DFT results

| formula | space group | theory | largest principal effective mass of holes [m₀] | energy separation to the next band at the valence band maximum [eV] | minimum CB to CB+1 separation ΔE_min around the CBM [eV] | closest approach in energy of the top valence band to the next lower band around the VBM [eV] | mean m* of the heavier charge carrier (r²SCAN) [m₀] |
|---|---|---|---|---|---|---|---|
| I3Lu | R-3 | a calculation of effective masses (r²SCAN on HSE06+D3's structure, without spin-orbit coupling) | 1.92 | 0.10 | 0.04 | 0.02 | 1.10 |